monoclinic Al$_2$In$_6$P$_5$Sb$_3$ (space group Pm), Ga-on-In substitution (site 5 of 6), 1/12 substitution by r2SCAN meta-GGA => unit-cell edge length a 7.361 Å, b-axis length 4.248 Å, c 14.16 Å, ⟨d$_{NN}$⟩ (dopant site, 4-fold coordination) 2.487 Å, change in cell volume per atom -1.255 %
rhombohedral CrScAs$_2$ (space group R-3m), (11-20) face, film 5.6 angstroms in thickness by DFT-LDA (remark: doubtful: it includes the strain energy of another functional's geometry) => surface energy per unit area 1.69 J/m^2
trigonal ScYSb$_2$ (space group P-3m1) by mBEEF (remark: doubtful) => N(E) within ~0.4 eV of E$_F$ 0.182 states/eV per atom
orthorhombic GeS$_2$ (space group Fdd2), Br-on-S substitution (site 1 of 3), 1/24 substitution by PBEsol+D3(BJ) => total spin magnetic moment of the cell 1 μB, largest single-site spin moment (m$_{max}$) 0.344 μB
orthorhombic Al$_5$InP$_6$ (space group C222) by r2SCAN meta-GGA => unit-cell edge length a 5.543 Å, b-axis length 16.60 Å, c 5.542 Å
monoclinic Nb$_2$SrO$_6$ by r2SCAN meta-GGA => formation enthalpy -3.19 eV per atom
orthorhombic GaCd$_2$AgSe$_4$ (space group Fmm2) by DFT (PBEsol) => directional harmonic mean hole mass ⟨1/m$_h$*⟩⁻¹ 0.121 m_e
monoclinic Co$_5$FeB$_2$ (space group P2$_1$) by r2SCAN meta-GGA => net magnetic moment μ 1.20 Bohr magnetons per atom